Computed values

At the HSE06 on r2SCAN+rVV10 geometries level, tetragonal (P42/nmc) Hf0.5Zr0.5O2 with Ce on 6.25% of the cation sites (clamped to the polar phase's (111) plane at +3% biaxial strain, in its own lowest orientation, one quasi-random Hf15Zr15Ce2O64 cell) (remark: not checked against measurements; the tetragonal cell is distorted, and is tetragonal only on average) shows a computed energy band gap (counting any defect levels) of 3.95 eV.

At the rev-vdW-DF2 level, the elementary step *MoO₂Cl₂ + *AlH₂ → *AlH₂Cl + *MoO₂Cl on the Mo(110) surface (remark: this method puts whole depositions too far uphill) shows an energy of reaction with all species adsorbed separately of -0.16 eV.